DFT results

Ca5In2Ga2 intermetallic (Cmce) | r2SCAN | d_NN(Ga–Ga) 2.42 Å | NN Ca–Ga separation 3.13 Å | NN Ca–In separation 3.23 Å